Computed values

- wurtzite GaN, B atom occupying a Ga lattice site next to the N self-interstitial (B_Ga–Nᵢ), charge +2, spin 1/2, about Cs symmetry, nucleus: Ga with 4 N at 1.91 to 2.00 Å, 2.78 Å from the atom with the most spin, mean of 4 alike: r2SCAN on HSE06 geometries (remark: the isotropic part lacks core polarization; in a test radical the isotropic part was over 25% off the all-electron value) isotropic ⁶⁹Ga hyperfine coupling a 107 MHz, axial ⁶⁹Ga hyperfine coupling b (A∥ = a + 2b) 12.4 MHz